DFT results

When a (101)-oriented Ga4CuAg surface (P4/mmm, no. 123) (slab thickness = 13.7 Å) is calculated with EV93, the average DOS within approximately ±0.2 eV of the Fermi level is 0.351 states/eV per atom.
We ran hybrid DFT (HSE06) on the (110) surface of ZrTiPd2 (P4/mmm) (13.0 Å film) and found that its average DOS within approximately ±0.2 eV of the Fermi level is 0.700 states/eV per atom.
We ran DFT-PBEsol on a (001)-oriented Ga2V2Nb surface (C2/m, no. 12) (slab thickness = 4.8 Å) and found that its average DOS within approximately ±0.2 eV of the Fermi level is 1.005 states/eV per atom, its electron spin polarization in an energy window around EF is 53.89 % and its highest spin moment of any atom is 1.776 μ_B.
When a (110)-oriented BiTaTi2 surface (P4/mmm, no. 123) (slab thickness = 9.8 Å) is calculated with DFT-PBEsol, the average DOS within approximately ±0.2 eV of the Fermi level is 0.953 states/eV per atom.
When a (11-20)-oriented Sn3TiSr surface (P63/mmc, no. 194) (slab thickness = 10.4 Å) is calculated with DFT-PBEsol, the average DOS within approximately ±0.2 eV of the Fermi level is 0.759 states/eV per atom.
When a (0001)-oriented rhombohedral nickel subselenide surface (R32, no. 155) (slab thickness = 4.7 Å) is calculated with DFT (r2SCAN), the average DOS within approximately ±0.2 eV of the Fermi level is 1.345 states/eV per atom.
When a (010)-oriented Ga6Mn5 surface (Immm, no. 71) (slab thickness = 9.2 Å) is calculated with DFT (r2SCAN), the average DOS within approximately ±0.2 eV of the Fermi level is 0.518 states/eV per atom, the electron spin polarization in an energy window around EF is -40.73 % and the highest spin moment of any atom is 4.152 μ_B.
When the (101) surface of WNi3Zn2 (P4/mmm) (7.7 Å film) is calculated with DFT-PBEsol, the average DOS within approximately ±0.2 eV of the Fermi level is 0.616 states/eV per atom.
When a (100)-oriented AgSr2 surface (Pnma, no. 62) (slab thickness = 8.8 Å) is calculated with HISS, the average DOS within approximately ±0.2 eV of the Fermi level is 0.696 states/eV per atom.
We ran hybrid DFT (HSE06) on a (001)-oriented Pd2Ge3 surface (Pnma, no. 62) (slab thickness = 9.5 Å) and found that its average DOS within approximately ±0.2 eV of the Fermi level is 0.224 states/eV per atom.
When a (001) slab of Pt4Ti (ca. 14 Å thick, in the ordered crystal's own setting, outermost Pt sites occupied by Au) is calculated with DFT (r2SCAN), the average DOS within approximately ±0.2 eV of the Fermi level is 0.761 states/eV per atom.
We ran hybrid DFT (HSE06) on GaHf5 (Cmmm, no. 65) and found that its average DOS within approximately ±0.2 eV of the Fermi level is 0.774 states/eV per atom.
When a (100)-oriented PdSc3O surface (I4/mcm, no. 140) (slab thickness = 6.0 Å) is calculated with DFT-PBEsol, the average DOS within approximately ±0.2 eV of the Fermi level is 0.936 states/eV per atom.
We ran DFT-PBEsol on a (110) slab of GaPdBa (ca. 10 Å thick, in the ordered crystal's own setting, outermost Ba sites occupied by La) and found that its average DOS within approximately ±0.2 eV of the Fermi level is 0.678 states/eV per atom.
When Al3Ru4W (I4/mmm, no. 139) is calculated with DFT (r2SCAN), the average DOS within approximately ±0.2 eV of the Fermi level is 0.298 states/eV per atom.
When a (110)-oriented Heusler alloy Ru2TiGe surface (slab thickness = 6.4 Å) is calculated with r2SCAN+SOC (remark: doubtful), the average DOS within approximately ±0.2 eV of the Fermi level is 0.686 states/eV per atom.
We ran HSE12s on the (001) surface of Pd6Au5Ag (P2/m) (20.6 Å film) and found that its average DOS within approximately ±0.2 eV of the Fermi level is 0.351 states/eV per atom.
When the (010) surface of InAu2SnBi (C2/m) (6.7 Å film) is calculated with DFT (LDA) (remark: doubtful), the average DOS within approximately ±0.2 eV of the Fermi level is 0.359 states/eV per atom.
When CoFeCaC2 (I-4m2, no. 119) is calculated with DFT (r2SCAN), the average DOS within approximately ±0.2 eV of the Fermi level is 0.401 states/eV per atom.
When a (100)-oriented NiRh4 surface (I4/m, no. 87) (slab thickness = 8.8 Å) is calculated with DFT-PBEsol, the average DOS within approximately ±0.2 eV of the Fermi level is 1.729 states/eV per atom.
When a (110)-oriented AuRhMg2 surface (Fm-3m, no. 225) (slab thickness = 4.5 Å) is calculated with DFT-PBEsol, the average DOS within approximately ±0.2 eV of the Fermi level is 0.355 states/eV per atom.
We ran hybrid DFT (HSE06) on a (010)-oriented Sn2Ta surface (Fddd, no. 70) (slab thickness = 4.9 Å) and found that its average DOS within approximately ±0.2 eV of the Fermi level is 0.554 states/eV per atom.
When a (110)-oriented Zn5NbZr4 surface (P4/mmm, no. 123) (slab thickness = 7.1 Å) is calculated with hybrid DFT (HSE06), the average DOS within approximately ±0.2 eV of the Fermi level is 0.749 states/eV per atom.
We ran hybrid DFT (HSE06) on the (11-20) surface of BaPdAs (P-6m2) (6.5 Å film) and found that its average DOS within approximately ±0.2 eV of the Fermi level is 0.441 states/eV per atom.
We ran HSE12 on the (100) surface of Fe2Pd8Ag (C2/m) (13.2 Å film) (remark: doubtful: the cells may be in different spin or electronic states, so their differences needn't come from the stated change) and found that its average DOS within approximately ±0.2 eV of the Fermi level is 0.288 states/eV per atom and its electron spin polarization in an energy window around EF is -31.55 %.
We ran DFT (r2SCAN) on the (110) surface of RhO2 (Pa-3) (10.2 Å film) and found that its average DOS within approximately ±0.2 eV of the Fermi level is 0.725 states/eV per atom.
We ran BEEF-vdW on a (110)-oriented Al5NiPd4 surface (P4/mmm, no. 123) (slab thickness = 6.3 Å) and found that its average DOS within approximately ±0.2 eV of the Fermi level is 0.424 states/eV per atom.
When a (100)-oriented Ni5Ta surface (C2/m, no. 12) (slab thickness = 15.2 Å) is calculated with DFT (r2SCAN), the average DOS within approximately ±0.2 eV of the Fermi level is 0.875 states/eV per atom.
We ran DFT-PBEsol on WCo2Al (P4/mmm) and found that its average DOS within approximately ±0.2 eV of the Fermi level is 0.462 states/eV per atom, its average vF is 3.941 10⁵ m/s, its G_VRH is 145.3 GPa, its Young's modulus E in the Hill approximation is 364.4 GPa, its single-crystal elastic constant C11 is 466.9 GPa and its single-crystal elastic constant C12 is 118.7 GPa.
We ran rev-vdW-DF2 on a (100)-oriented AlZnPd2Sr surface (I-4m2, no. 119) (slab thickness = 8.3 Å) and found that its average DOS within approximately ±0.2 eV of the Fermi level is 0.488 states/eV per atom.
When the (110) surface of Mo2RhNi (Pmmm) (8.8 Å film) is calculated with DFT-PBEsol, the average DOS within approximately ±0.2 eV of the Fermi level is 0.971 states/eV per atom.
We ran DFT-PBEsol on the (110) surface of Mg4In2N (I41/amd) (4.6 Å film) and found that its average DOS within approximately ±0.2 eV of the Fermi level is 0.347 states/eV per atom.